First-principles data

Compound; Symmetry; Case; Functional; Remark; Result
ordered Sn0.5Ge0.25Si0.25; Pm, monoclinic; -; PBEsol; -; formation energy 0.1 eV/atom
magnesium scandium platinum silicide (MgScPtSi); P6_3mc, hexagonal; -4.5% strain along [1-100], no Poisson relaxation; revPBE; -; density of states within about 0.2 eV of the Fermi level 0.417 states/eV per atom
ordered In0.25Ga0.5Al0.25P; Pm, monoclinic; -; PBE+D3; doubtful: it includes the strain energy of another functional's geometry; formation energy -0.4 eV/atom
H2ZnSO5; P-1; -3.6% biaxial strain in the (100) plane, other dimensions held; mBJ; doubtful: the differences between the cells may be largely numerical noise or rounding; hole mass (harmonic mean over directions) 2.148 m_e